DFT-r2SCAN predicts that Ta4RhSi [P4/mcc] has a states at Fermi level with spin-orbit coupling of 0.94 per eV per atom and a cohesive energy with spin-orbit coupling of 7.10 eV/atom.

DFT-r2SCAN gives tetragonal Li5Pt2Si [P-4m2, no. 115] a formation energy of -0.60 eV per atom.

DFT-r2SCAN gives tetragonal AuCTiZr2 [P4/mmm, no. 123] a wavelength (dip in reflectance) of 610 nm and a reflectance (dip in reflectance) of 47 %.

r²SCAN + spin-orbit coupling predicts that monoclinic Cl7Tl4Y [C2/m, no. 12] has a valence spin splitting of 0.00 meV, a valence spin splitting coefficient α of 0.00 eV Å, a conduction spin splitting of 0.00 meV and a conduction spin splitting coefficient α of 0.00 eV Å.

DFT-r2SCAN predicts that trigonal BaO8SiV2 [P-3, no. 147] has a field gradient Vzz (Ba) of -8.59 ×10²¹ V/m², a field gradient's asymmetry (Ba) of 0.00, a quadrupole coupling size (Ba) of 49.0 MHz, a highest NQR line (Ba) of 24.5 MHz, a field gradient Vzz (V) of 1.21 ×10²¹ V/m² and a field gradient's asymmetry (V) of 0.00.

DFT-r2SCAN gives tetragonal Nb2PdTi [P4mm, no. 99] an interband ε2 (3 eV) of 15 and an interband ε2 (5 eV) of 12.

DFT-HSE06 gives monoclinic Br2IIn [C2/m, no. 12] a theoretical least direct gap of 3.16 eV, a theoretical band gap with spin-orbit coupling of 2.80 eV and a theoretical least direct gap with spin-orbit coupling of 3.01 eV.

r²SCAN+U predicts that triclinic Fe2Na14O9 [P-1, no. 2] has an energy above hull of 45 meV/atom and a density of 2.75 g/cm³.

DFT-r2SCAN gives monoclinic Al2Cu2Se3Te [C2, no. 5] a mean Bader basin volume (Cu) of 15.7 Å³, a mean Bader basin volume (Al) of 6.9 Å³, a mean Bader basin volume (Te) of 39.7 Å³ and a mean Bader basin volume (Se) of 32.9 Å³.

r²SCAN+rVV10 predicts that monoclinic Al2Ba2S5 [C2/c, no. 15] has an electron density of states mass of 0.74 m_e, an effective density of conduction states at 300 K of 1.6e+19 per cm³, a distance to the next conduction band of 0.08 eV, a hole mass of 2.7 m_e, a hole density of states mass of 4.3 m_e and an effective density of valence states at 300 K of 2.3e+20 per cm³.

DFT-r2SCAN predicts that rhombohedral Cr4S3Se3 [R3, no. 146] has a shear modulus of 49.1 GPa, a Young's modulus of 118 GPa, a Poisson ratio of 0.21, a density of 4.81 g/cm³, a hydrostatic bulk modulus of 66.6 GPa and a universal anisotropy index of 0.15.

DFT-HSE06 predicts that tetragonal K2OP2Sc2 [I4/mmm, no. 139] has a theoretical least direct gap of 0.74 eV, a theoretical band gap with spin-orbit coupling of 0.62 eV and a theoretical least direct gap with spin-orbit coupling of 0.74 eV.

DFT-r2SCAN gives rhombohedral Al7Au3Yb [R-3c, no. 167] a states at the Fermi level of 0.57 per eV per atom.

DFT-r2SCAN gives trigonal Ni3SbZn2 [P-3m1, no. 164] (remark: metallic, and in good metals electrons carry most of the heat) a bulk over shear modulus of 4.19, a longitudinal sound speed of 4.69 km/s, a transverse sound speed of 2.00 km/s, a mean sound speed of 2.26 km/s, a Debye temperature of 286 K and a minimum lattice thermal conductivity of 0.88 W/(m K).

DFT-r2SCAN predicts that hexagonal Ca2CuMg2P3 [P63/mmc, no. 194] has a hole mass (in the ab plane) of 0.27 m_e and a hole mass (along c) of 14 m_e.

r²SCAN+rVV10 shifted to the HSE06 gap predicts that tetragonal BeSe4SnTl2 [I-4, no. 82] has a refractive index at 589 nm (across c) of 3.50 and a refractive index at 589 nm (along c) of 3.00.